Calculated properties

[DFT (LDA)] HfCoGe2 (P4/nmm), (110) biaxial strain, ε = +3%: near-Fermi-level density of states (DOS, window half-width ≈ 0.2 eV) = 0.541 states/eV per atom
[revTPSS] CoB (Cmcm): near-Fermi-level density of states (DOS, window half-width ≈ 0.2 eV) = 0.345 states/eV per atom, average band velocity magnitude at EF = 3.220 10⁵ m/s
[hybrid DFT (HSE06)] Sn2CSi (C2): near-Fermi-level density of states (DOS, window half-width ≈ 0.2 eV) = 0.225 states/eV per atom
[BEEF-vdW] CaLaIn4 (Imm2), uniaxial strain ε = -3% along [100]: near-Fermi-level density of states (DOS, window half-width ≈ 0.2 eV) = 0.577 states/eV per atom, elastic strain energy = 4.976 meV/atom, tension-positive uniaxial stress = -1.768 GPa
[rVV10+U+SOC] LaInAlGe2 (P3m1): near-Fermi-level density of states (DOS, window half-width ≈ 0.2 eV) = 0.388 states/eV per atom
[hybrid DFT (HSE06)] La3AlC (Pm-3m): near-Fermi-level density of states (DOS, window half-width ≈ 0.2 eV) = 0.431 states/eV per atom
[hybrid DFT (HSE06)] SrPt2Cd3 (P6/mmm): near-Fermi-level density of states (DOS, window half-width ≈ 0.2 eV) = 0.322 states/eV per atom, isotropic shear modulus μ (Hill approximation) = 30.39 GPa, isotropic Young's modulus in the Voigt–Reuss–Hill (VRH) scheme = 80.81 GPa, C11 = 99.52 GPa, C12 = 47.59 GPa, C13 = 76.01 GPa
[LAK] TiFeCuIn (F-43m) (remark: not the ground state; doubtful): near-Fermi-level density of states (DOS, window half-width ≈ 0.2 eV) = 0.447 states/eV per atom, average band velocity magnitude at EF = 4.485 10⁵ m/s, DOS spin polarization near EF = -1.35 %, maximum local spin moment = 2.847 μ_B